zinc-blende CdSe (F-43m), Cd vacancy by r2SCAN+rVV10 with HSE06 band edges => ZPL of the conduction-band-to-defect transition (initial charge state -1) 0.55 eV, Franck-Condon shift dFC for capture of an electron by a center of charge -1 0.51 eV, mean phonon energy ħω for electron capture at q = -1 12 meV, lower bound to the Huang-Rhys S factor for electron capture at a centre in charge state -1 42.0, classical ΔEb for nonradiative electron capture at charge -1 0.00 eV
corundum (aluminium oxide), V_Al–C_Al by r²SCAN (remark: v_Al can rearrange into a lower defect) => binding energy of the complex (C_Al¹⁺ + V_Al⁰ ⇌ (C_Al-V_Al)¹⁺, energy cost of separating the pair) 1.67 eV, binding energy of the complex (C_Al¹⁺ + V_Al¹⁻ ⇌ (C_Al-V_Al)⁰, energy cost of separating the pair) 2.04 eV, binding energy of the complex (C_Al¹⁺ + V_Al²⁻ ⇌ (C_Al-V_Al)¹⁻, energy cost of separating the pair) 2.24 eV, binding energy of the complex (C_Al¹⁺ + V_Al³⁻ ⇌ (C_Al-V_Al)²⁻, energy cost of separating the pair) 2.38 eV
Nb₂Pd₃Se₈ (Pbam), Seᵢ, in the growth that favours it most by r2SCAN with HSE06 band edges (remark: further charges may be stable) => energy of formation for net charge 0 with the electron chemical potential at the VBM 1.07 eV, energy of formation for net charge -1 with the electron chemical potential at the VBM 2.56 eV, energy of formation for net charge -2 with the electron chemical potential at the VBM 3.71 eV
MgNi₂O₄ (I4₁/a), (110) surface plane, terminated by Mg over O, from the bulk band edges by HSE => ionisation energy 5.5 eV
Ni₁₂P₇Y₂ (P6̄) by r²SCAN => average volume per atom 12 Å3/atom
BiGa₂S₄ (P4/nnc), V_S, in the growth that favours it most by r2SCAN with HSE06 band edges => formation energy with the Fermi level at midgap 1.83 eV
EuRhSi3 (I4mm), (101) surface, ending in Eu over Si by r²SCAN => WF 2.2 eV
Ba₃O₉Ru₂ (R3̄c), (011̄2) surface plane, terminated by O over BaO by r²SCAN => mean in-plane tensile surface stress 1.0 N/m
Cu₂O₂Sr (I4₁/amd), F_O by r2SCAN with HSE06 band edges => unpaired electron number in the q = +1 state 0.00, unpaired electron number in the q = 0 state 1, unpaired electron number in the q = -1 state 0.00
λ-praseodymium borate, V_B, in the growth that favours it most by r2SCAN with HSE06 band edges => energy of formation for net charge +2 with the electron chemical potential at the VBM -0.01 eV, energy of formation for net charge +1 with the electron chemical potential at the VBM 0.77 eV, energy of formation for net charge 0 with the electron chemical potential at the VBM 3.27 eV, energy of formation for net charge -1 with the electron chemical potential at the VBM 5.34 eV, energy of formation for net charge -2 with the electron chemical potential at the VBM 8.12 eV, energy of formation for net charge -3 with the electron chemical potential at the VBM 11.06 eV
Ca₃P₄Pd₂ (C2/m), (001) surface plane, terminated by P over Ca by r²SCAN => WF 4.1 eV
AlInMgTe₄ (I4̄), Cr_Mg by r2SCAN+rVV10 with HSE06 band edges => ZPL energy for hole capture by the -1 charge state 1.42 eV, reorganisation energy λ for hole capture by a centre of charge -1 0.15 eV, ⟨ħω⟩ (h⁺ capture, initial q = -1) 20 meV, Huang–Rhys factor (lower bound) for hole capture in the -1 charge state 7.4, classical hole capture barrier (q = -1) 2.75 eV, peak emission energy Eem for hole capture at charge -1 (if radiative) 1.27 eV